Computed values

Task: estimate the r2SCAN result for neutral V_{Sc} (site 3 of 6) in MgSc3N [P1, #1] (calculated in a cell of 30 atoms).
Answer: electronic DOS in a window of about ±0.4 eV centered on the Fermi energy 0.892 states/eV per atom

Q: What does PBEsol give for Mn_{Sn} in ScSnO2 [R-3m, #166] (on 1 of 7 sublattice sites)?
A: The electronic DOS in a window of about ±0.4 eV centered on the Fermi energy is 0.114 states/eV per atom, the electron spin polarization in an energy window around E_F is -5.98 %, the total spin moment per cell is 3.639 Bohr magnetons and the max. atomic spin moment m_s is 3.333 Bohr magnetons.

Task: estimate the OFR2 result for Y3Sc5C2N2S4 [Cm].
Answer: electronic DOS in a window of about ±0.4 eV centered on the Fermi energy 0.257 states/eV per atom

Task: estimate the r2SCAN result for Mg_{Ti} (site 1 of 2) in Ti3Sn [I4/mmm, #139] (on 1 of 27 sublattice sites).
Answer: electronic DOS in a window of about ±0.4 eV centered on the Fermi energy 1.030 states/eV per atom

Q: What does HSE06 give for neutral Ta_{Si} in Ta4CoSi [I422, #97] (calculated in a cell of 24 atoms)?
A: The electronic DOS in a window of about ±0.4 eV centered on the Fermi energy is 0.593 states/eV per atom.

Q: What does BEEF-vdW give for Ca2Pt3InAl4 [P-4m2, #115]?
A: The electronic DOS in a window of about ±0.4 eV centered on the Fermi energy is 0.485 states/eV per atom.

Task: estimate the HSE06 result for As_{Ge} in Mg3PtGa3Ge2 [P-62m, #189] (25% As-doped).
Answer: electronic DOS in a window of about ±0.4 eV centered on the Fermi energy 0.145 states/eV per atom

Task: estimate the optB88-vdW result for neutral Ag_{i} in Mg5RhAg [P4/mmm, #123] (calculated in a cell of 28 atoms).
Answer: electronic DOS in a window of about ±0.4 eV centered on the Fermi energy 0.405 states/eV per atom

Q: What does HSE06 give for Sr4AlGaTe8 [Pm, #6]?
A: The electronic DOS in a window of about ±0.4 eV centered on the Fermi energy is 0.048 states/eV per atom.

Q: What does vdW-DF3-opt2 give for TaW4S9Te [R3m, #160]?
A: The electronic DOS in a window of about ±0.4 eV centered on the Fermi energy is 0.166 states/eV per atom.

Task: estimate the MS1 result for neutral Te_{As} (site 1 of 3) in Sc6As5Te [C2/m, #12] (calculated in a cell of 36 atoms) (remark: doubtful: the average over energy may be far from the value at the Fermi level itself, and can even change the other way).
Answer: electronic DOS in a window of about ±0.4 eV centered on the Fermi energy 0.244 states/eV per atom

Q: What does r2SCAN give for In substituting for Zn (site 3 of 3) in Ba4PdZn3 [Pmm2] (1 in 12)?
A: The electronic DOS in a window of about ±0.4 eV centered on the Fermi energy is 0.826 states/eV per atom.